Simulation summary

Q: What does DFT-PBEsol give for a neutral O interstitial defect (O_{i}) in IrFr3F6 (Fm-3m) (30-atom simulation cell)?
A: The theoretical energy separation between the highest filled and lowest empty states is 0.000 eV.

Q: What does DFT-PBEsol give for Mo3V2Nb4(11-20) (P-3m1) (6.7 Å slab) (remark: doubtful)?
A: The D(E) averaged from about 0.2 eV below to about 0.2 eV above EF is 1.293 states/eV per atom.

Task: estimate the SCAN+rVV10 result for Li-site Al (Al_{Li}) in lithium niobite (P63/mmc) (on 1 of 8 sublattice sites) (remark: doubtful: it includes the strain energy of another functional's geometry).
Answer: substitutional energy 3.6 eV

Task: estimate the PBEsol+D3 result for the (100) surface of CaAl4 (I4/mmm) (8.6 Å film).
Answer: E_vac − EF 3.9 eV

Q: What does DFT (r2SCAN) give for the neutral Ti vacancy (V_{Ti}) (site 1 of 2) in AlTi2N (R3m) (28-atom simulation cell)?
A: The D(E) averaged from about 0.4 eV below to about 0.4 eV above EF is 0.437 states/eV per atom.

Task: estimate the LAK result for the neutral Rh vacancy (V_{Rh}) (next to 2 Al and 10 Rh) in AlRh7 (Fm-3m) (supercell size: 32 atoms, chemical potential limit: Al-rich) (remark: doubtful: it includes the strain energy of another functional's geometry).
Answer: formation energy 1.1 eV

Task: estimate the DFT-PBEsol result for Al5GaCo6 (Cmmm) (remark: without LO-TO splitting).
Answer: highest-frequency Γ mode without LO–TO splitting 407 cm^-1

Q: What does DFT (r2SCAN) give for the (11-20) surface of In3GaAs4 (P3m1) (6.3 Å film)?
A: The ⟨dNN⟩ is 2.557 Å, the extent of the slab's atomic coordinates along the surface normal is 4.806 Å and the smallest interatomic separation is 2.408 Å.